| Crystal | Space group | System | Theory | Remark | Result |
|---|---|---|---|---|---|
| TiMo2Al9 | Fmmm | - | r2SCAN meta-GGA | without LO-TO splitting | ω<sub>max</sub>(Γ) 412 cm^-1 |
| MgKBO<sub>3</sub> | C2/c | - | GGA-PBEsol | without LO-TO splitting | ω<sub>max</sub>(Γ) 1270 cm^-1 |
| ZnIr<sub>2</sub>Zr | P4/mmm | +0.75% biaxial strain in the (110) plane | DFT-LDA | - | average volume per atom 15.0 Å3/atom |
| Li<sub>7</sub>P | Fm-3m | - | MN15-L | - | average DOS within approximately ±0.2 eV of the Fermi level 0.413 states/eV per atom |